NpB4 (P4/mbm) / r2SCAN meta-GGA / mass density: 9.03 g/cm^3 / decomposition energy (negative if stable): -105 meV per atom / E_coh: 6.42 eV atom⁻¹ / DOS at the Fermi level: 0.21 per eV per atom
GdPtAu (Imm2) / r2SCAN meta-GGA / mass density: 14.24 g/cm^3 / E_coh: 5.31 eV atom⁻¹ / DOS at the Fermi level: 0.411 per eV per atom
UNi (No. 227) / r2SCAN meta-GGA / mass density: 15.78 g/cm^3 / E_coh: 5.35 eV atom⁻¹ / DOS at the Fermi level: 0.68 per eV per atom
CaCo(TeO₃)₂ (No. 14) / PBE+U / mass density: 5.31 g/cm^3
Ba(OH)2 (P63mc) / r2SCAN+rVV10 / mass density: 4.45 g/cm^3 / decomposition energy (negative if stable): 110 meV per atom / E_coh: 4.39 eV atom⁻¹; vs experiment: Ba(OH)2 (rhombic): density = 4.5 g/cm³ (293 K)
ferric phosphate (No. 61) / r2SCAN+U / mass density: 2.63 g/cm^3 / decomposition energy (negative if stable): 30 meV per atom; vs experiment: density = 2.663 g/cm³ (ζ, crystal structure)
WCoSi (No. 91), NSP calculation / r2SCAN meta-GGA / mass density: 12.48 g/cm^3 / E_coh: 6.11 eV atom⁻¹ / DOS at the Fermi level: 0.74 per eV per atom
Cs2CaFe(CN)6 (Fm-3m) / r2SCAN meta-GGA / mass density: 2.67 g/cm^3 / decomposition energy (negative if stable): -5 meV per atom / E_coh: 5.61 eV atom⁻¹
La4Ti3O12 (R-3) / r2SCAN meta-GGA / mass density: 6.32 g/cm^3 / decomposition energy (negative if stable): 9 meV per atom / E_coh: 7.01 eV atom⁻¹
HfTaAs (Pnma) / r2SCAN meta-GGA / mass density: 13.51 g/cm^3 / decomposition energy (negative if stable): -27 meV per atom / E_coh: 6.52 eV atom⁻¹ / DOS at the Fermi level: 0.46 per eV per atom
Gd2S3 (Pnma) / r2SCAN+rVV10 / mass density: 6.21 g/cm^3 / E_coh: 5.95 eV atom⁻¹; vs experiment: density = 6.16 g/cm³ (type A)
RaFe₂Se₄ (No. 87) / r2SCAN+rVV10 / mass density: 5.98 g/cm^3 / decomposition energy (negative if stable): -79 meV per atom / E_coh: 4.20 eV atom⁻¹
titanium oxydifluoride (No. 152) / r2SCAN+U / mass density: 3.05 g/cm^3 / decomposition energy (negative if stable): -51 meV per atom; vs experiment: TiOF2 (cubic, Pm-3m): density = 3.09 g/cm³ (X-ray diffraction)
GdTa2W2C5 (R-3m) / r2SCAN meta-GGA / mass density: 13.60 g/cm^3 / decomposition energy (negative if stable): 148 meV per atom / E_coh: 7.69 eV atom⁻¹ / DOS at the Fermi level: 0.28 per eV per atom
Mo₂RuB₂ (No. 127) / r2SCAN meta-GGA / mass density: 9.41 g/cm^3 / E_coh: 6.29 eV atom⁻¹ / DOS at the Fermi level: 0.72 per eV per atom
Na₂MnGeS₄ (No. 82) / r2SCAN meta-GGA / mass density: 2.66 g/cm^3 / decomposition energy (negative if stable): 13 meV per atom / E_coh: 3.65 eV atom⁻¹
Tl₂NiCoCl₆ (No. 10) / r2SCAN+U+rVV10 / mass density: 5.20 g/cm^3 / decomposition energy (negative if stable): 3 meV per atom
Na₂AgI₄ (No. 8) / r2SCAN meta-GGA / mass density: 4.30 g/cm^3 / decomposition energy (negative if stable): 21 meV per atom / E_coh: 2.35 eV atom⁻¹
MgNiO3 (R-3) / r2SCAN+U / mass density: 4.68 g/cm^3
YBiSe3 (Pnma) / GGA-PBE / mass density: 6.57 g/cm^3 / decomposition energy (negative if stable): 41 meV per atom / E_coh: 4.03 eV atom⁻¹
Na3BiO4 (C2/c) / GGA-PBE / mass density: 5.23 g/cm^3 / E_coh: 3.65 eV atom⁻¹
Co₂ZrIn (No. 225) / GGA-PBE / mass density: 8.70 g/cm^3 / decomposition energy (negative if stable): 8 meV per atom / E_coh: 4.90 eV atom⁻¹ / DOS at the Fermi level: 0.40 per eV per atom
Rb₂Mn₃Se₄ (No. 21) / r2SCAN meta-GGA / mass density: 4.34 g/cm^3 / decomposition energy (negative if stable): 10 meV per atom / E_coh: 3.57 eV atom⁻¹
NaSrFeF₆ (No. 19) / r2SCAN meta-GGA / mass density: 3.61 g/cm^3 / decomposition energy (negative if stable): 2 meV per atom / E_coh: 4.69 eV atom⁻¹